Simulation summary

Compound; Symmetry; System; Theory; Remark; Result
O6PbSrTi2; #99; -; GGA-PBEsol; doubtful; average electron effective mass 0.63 mₑ
Cl9CsW3; #147; (0001) in-plane biaxial strain of +1.6%; r²SCAN; doubtful: the average over energy may be far from the value at the Fermi level itself, and can even change the other way; N(E) within ~0.4 eV of EF 0.356 states/eV per atom